Computed values

Within r2SCAN, tetragonal Ir4Mg2SrSi4 (space group I-42m) (under 5 GPa pressure) is found to have a lattice constant a of 6.904 Å, a lattice constant c of 8.010 Å, a density of 8.850 g/cm³ and a mean distance to the nearest neighbour of 2.434 Å.
ilmenite cadmium metastannate (space group R-3) (uniaxial [1-100] strain of -1.2%) was studied in r2SCAN+D3(BJ)-ATM, where its volume equals 12.9 Å³/atom.
Within r2SCAN+D3(BJ), orthorhombic W3TaSe8 (space group Pmm2) is found to have a calculated band gap of 0.00 eV.
cubic AlMo3 (space group Fm-3m) was studied in r2SCAN (remark: without LO-TO splitting), where its highest zone-center phonon frequency equals 331 cm-1.